We ran r²SCAN+rVV10 on a loss peak (mostly the umbrella of CH3 bonded to Si) in the infrared difference spectrum (after less before, reacting groups only, field normal to the surface, 20 cm-1 line width) of the step O-SiMe3* + SiCl4 → O-SiCl3* + SiMe3Cl (earlier: SiMe3(NMe2) binds at O-H and loses NMe2 as HNMe2) on α-cristobalite SiO₂(101) surface with 4.9 single silanol groups per nm² (1.6 nm² supercell) (remark: not checked against measurements; the product may have lower forms) and found that its IR int. loss (normalized per cell, height-matched single line) is 15 km/mol.